Compound, Space group, expt., Method, Result
Rh2Zn3, P4/m, -, DFT (r2SCAN), density 9.92 g/cm³; energy above competing phases 8 meV/atom; cohesive energy 3.50 eV/atom; states at Fermi level 0.22 per eV per atom
Y3PdO, Pnma, -, DFT (r2SCAN), density 6.23 g/cm³; energy above competing phases 15 meV/atom; cohesive energy 5.52 eV/atom; states at Fermi level 0.75 per eV per atom
koutekite (Cu5As2), -, Cu5As2 (koutekite): density = 8.437 g/cm³ (from X-ray cell), DFT (r2SCAN), density 8.26 g/cm³; energy above competing phases 52 meV/atom; cohesive energy 3.55 eV/atom; states at Fermi level 0.30 per eV per atom
RbCaAg2Te4, I4mm, -, DFT (r2SCAN), density 5.82 g/cm³; energy above competing phases 39 meV/atom; cohesive energy 2.98 eV/atom; states at Fermi level 0.24 per eV per atom
Ba2MgMoO6, Fm-3m, -, r²SCAN+rVV10, density 6.21 g/cm³; energy above competing phases -49 meV/atom; cohesive energy 5.90 eV/atom
Ni5ZrO4(BO3)2, Pmc21, -, r²SCAN+U, density 5.27 g/cm³; energy above competing phases 51 meV/atom
Sn2O3, R-3, -, r²SCAN+rVV10, density 5.64 g/cm³; energy above competing phases 85 meV/atom; cohesive energy 4.77 eV/atom
YNi4Ge2, P42/mnm, -, DFT (r2SCAN), density 7.99 g/cm³; energy above competing phases 28 meV/atom; cohesive energy 4.87 eV/atom; states at Fermi level 0.82 per eV per atom
Ce6HoO12, R-3, -, DFT (r2SCAN), density 6.88 g/cm³; energy above competing phases 2 meV/atom
Bi3SbSe6, P21/m, -, r²SCAN+rVV10, density 6.94 g/cm³; energy above competing phases 24 meV/atom; cohesive energy 3.04 eV/atom
CsPbPS4, Pnma, -, r²SCAN+rVV10, density 4.30 g/cm³; energy above competing phases -50 meV/atom; cohesive energy 3.68 eV/atom
BaTe3O7, P21/c, -, DFT (r2SCAN), density 5.73 g/cm³; energy above competing phases -6 meV/atom; cohesive energy 4.17 eV/atom
chalcopyrite ZnGeP2, I-42d, density = 4.17 g/cm³ (chalcopyrite), r²SCAN+rVV10, density 4.21 g/cm³; energy above competing phases -44 meV/atom; cohesive energy 3.49 eV/atom
TlPb, R-3m, -, DFT (r2SCAN), density 11.18 g/cm³; energy above competing phases 17 meV/atom; cohesive energy 2.45 eV/atom; states at Fermi level 0.44 per eV per atom
Li6UO6, R-3m, -, DFT (r2SCAN), density 4.20 g/cm³; energy above competing phases -25 meV/atom; cohesive energy 5.03 eV/atom
GdBiTe3, R3m, -, r²SCAN+rVV10, density 7.13 g/cm³; energy above competing phases 30 meV/atom; cohesive energy 3.80 eV/atom